According to PET-OMAD-S (machine-learned potential), SrCaPtAu [#216] has a shear modulus (Hill average) of 21.82 GPa, a Young's modulus (Hill average) of 58.15 GPa, an elastic constant C11 of 86.20 GPa, an elastic constant C12 of 43.77 GPa, an elastic constant C44 of 22.23 GPa and a Poisson's ratio (Hill average) of 0.333. According to PET-OMAD-S (machine-learned potential), Sc10Sb3As5Se2 [Pm] has a shear modulus (Hill average) of 48.48 GPa, a Young's modulus (Hill average) of 121.0 GPa, a highest zone-centre vibration of the computed cell of 284.1 cm⁻¹, an energy of mixing from Sc5Sb4Se and Sc5As4Se in the I4/m structure of 23.52 meV/atom, a Poisson's ratio (Hill average) of 0.248 and a longitudinal speed of sound in a polycrystal of 5.239 km/s. According to DFT (PBEsol), Ba₂ZrMnO₆ [#225] (remark: not the ground state) has a shear modulus (Hill average) of 107.8 GPa, a Young's modulus (Hill average) of 268.1 GPa, an elastic constant C11 of 324.2 GPa, an elastic constant C12 of 98.94 GPa, an elastic constant C44 of 104.8 GPa and a highest zone-centre vibration of the computed cell of 749.5 cm⁻¹. According to PET-OMat-S (machine-learned potential), RhCoPt₂ [#166] has a shear modulus (Hill average) of 99.96 GPa, a Young's modulus (Hill average) of 259.0 GPa, an elastic constant C11 of 370.6 GPa, an elastic constant C12 of 151.2 GPa, an elastic constant C13 of 123.8 GPa and an elastic constant C33 of 363.6 GPa. According to MACE-MPA-0 (machine-learned potential), Pd2AgSn4 [R-3m] has a shear modulus (Hill average) of 18.89 GPa, a Young's modulus (Hill average) of 51.71 GPa, an elastic constant C11 of 85.69 GPa, an elastic constant C12 of 56.55 GPa, an elastic constant C13 of 48.91 GPa and an elastic constant C33 of 111.0 GPa. According to DFT (PBEsol), ScInW₂O₈ [#164] has a shear modulus (Hill average) of 17.40 GPa, a Young's modulus (Hill average) of 45.15 GPa, an elastic constant C11 of 90.16 GPa and an elastic constant C12 of 44.26 GPa. According to PET-OMat-S+D3(BJ) (machine-learned potential), WMoSTeSe₂ [#8] has a shear modulus (Hill average) of 30.45 GPa, a Young's modulus (Hill average) of 76.07 GPa, a highest zone-centre vibration of the computed cell of 389.2 cm⁻¹, an energy of mixing from WMoSSe3 and WMoSTe3 in the Pm structure of -0.859 meV/atom and a Poisson's ratio (Hill average) of 0.249. At the PET-OMAD-S (machine-learned potential) level, Zr₆RuPt₂Si₆ [#71] shows a shear modulus (Hill average) of 90.91 GPa, a Young's modulus (Hill average) of 228.6 GPa, a highest zone-centre vibration of the computed cell of 456.7 cm⁻¹, an energy of mixing from Zr2RuSi2 and Zr2PtSi2 in the Immm structure of -2.686 meV/atom, a Poisson's ratio (Hill average) of 0.257 and a longitudinal speed of sound in a polycrystal of 5.871 km/s. At the SevenNet-0 (machine-learned potential) level, MgSc₂Se₄ (magnesium scandium selenide) [#111] shows a shear modulus (Hill average) of 9.95 GPa, a Young's modulus (Hill average) of 26.99 GPa, an elastic constant C11 of 39.18 GPa, an elastic constant C12 of 30.34 GPa, an elastic constant C13 of 25.97 GPa and an elastic constant C33 of 38.79 GPa. According to PET-MAD-S 1.6 (machine-learned potential), TiAu₂Zn₂ [#63] has a shear modulus (Hill average) of 28.41 GPa, a Young's modulus (Hill average) of 79.28 GPa, a Poisson's ratio (Hill average) of 0.396, a longitudinal speed of sound in a polycrystal of 3.709 km/s, a transverse speed of sound in a polycrystal of 1.541 km/s and an elastic Debye temperature of 206.4 K. According to hybrid DFT (HSE06), AgAlSiTe4 [I-4] has a shear modulus (Hill average) of 18.07 GPa, a Young's modulus (Hill average) of 44.66 GPa, an elastic constant C11 of 43.07 GPa, an elastic constant C12 of 16.25 GPa, an elastic constant C13 of 22.74 GPa and an elastic constant C33 of 44.99 GPa. According to SevenNet-l3i5 (machine-learned potential), SnGe₄SiN₈ [#216] has a shear modulus (Hill average) of 117.3 GPa, a Young's modulus (Hill average) of 299.9 GPa, an elastic constant C11 of 325.6 GPa, an elastic constant C12 of 175.5 GPa, an elastic constant C44 of 158.3 GPa and a Poisson's ratio (Hill average) of 0.278. According to SevenNet-0 (machine-learned potential), Mg4ScRh5 [P4/mmm] has a shear modulus (Hill average) of 47.13 GPa, a Young's modulus (Hill average) of 125.3 GPa, an elastic constant C11 of 165.2 GPa, an elastic constant C12 of 102.0 GPa, an elastic constant C13 of 100.7 GPa and an elastic constant C33 of 163.2 GPa. According to MACE-MPA-0 (machine-learned potential), MnAg₂Au₆Cu₂ [#12] has a shear modulus (Hill average) of 27.54 GPa, a Young's modulus (Hill average) of 76.60 GPa, a highest zone-centre vibration of the computed cell of 175.4 cm⁻¹, an energy of mixing from MnAu8Cu2 and MnAg8Cu2 in the C2/m structure of -18.28 meV/atom, a Poisson's ratio (Hill average) of 0.391 and a longitudinal speed of sound in a polycrystal of 3.285 km/s. At the EAM (force field) level, PtPd₅ [#12] shows a shear modulus (Hill average) of 59.24 GPa, a Young's modulus (Hill average) of 162.3 GPa, a Poisson's ratio (Hill average) of 0.370, a longitudinal speed of sound in a polycrystal of 4.562 km/s, a transverse speed of sound in a polycrystal of 2.074 km/s and an elastic Debye temperature of 284.7 K. At the PET-OMat-S (machine-learned potential) level, NaIBr₂ [#194] shows a shear modulus (Hill average) of 3.04 GPa, a Young's modulus (Hill average) of 8.37 GPa, an elastic constant C11 of 11.88 GPa, an elastic constant C12 of 6.43 GPa, an elastic constant C13 of 10.37 GPa and an elastic constant C33 of 45.84 GPa.